[DFT-r2SCAN] MgZrNi2 (space group P4/mmm, tetragonal): minimum zirconium–nickel bond distance d_min = 2.68 Å, minimum magnesium–nickel bond distance d_min = 2.77 Å
[DFT-r2SCAN] CsTlTeF6 (space group P3, trigonal): minimum tellurium–fluorine bond distance d_min = 1.97 Å, minimum thallium–fluorine bond distance d_min = 2.73 Å, minimum cesium–fluorine bond distance d_min = 3.03 Å
[DFT-r2SCAN] NaBa3Pu2O9 (space group Cm): minimum plutonium–oxygen bond distance d_min = 1.96 Å, minimum sodium–oxygen bond distance d_min = 2.32 Å, minimum barium–oxygen bond distance d_min = 2.71 Å
[r2SCAN+U+rVV10] Na4FeI6F (space group F-43m): minimum sodium–fluorine bond distance d_min = 2.18 Å, minimum iron–iodine bond distance d_min = 2.80 Å
[DFT-r2SCAN] Sc3Ni6Ga2 (space group Im-3m): minimum nickel–gallium bond distance d_min = 2.41 Å, minimum scandium–nickel bond distance d_min = 2.62 Å
[DFT-r2SCAN] FeNi6Rh (space group P-6m2, hexagonal): NN Ni–Ni separation = 2.47 Å, minimum nickel–rhodium bond distance d_min = 2.51 Å, minimum iron–nickel bond distance d_min = 2.52 Å
[r2SCAN+rVV10] K2ScNpTe4 (space group P2/m, monoclinic): minimum scandium–tellurium bond distance d_min = 2.98 Å, minimum neptunium–tellurium bond distance d_min = 3.13 Å, minimum potassium–tellurium bond distance d_min = 3.42 Å
[r2SCAN+U+rVV10] CdMnH2Cl8 (space group C2/m): minimum hydrogen–chlorine bond distance d_min = 1.35 Å, minimum manganese–chlorine bond distance d_min = 2.27 Å, minimum cadmium–chlorine bond distance d_min = 2.59 Å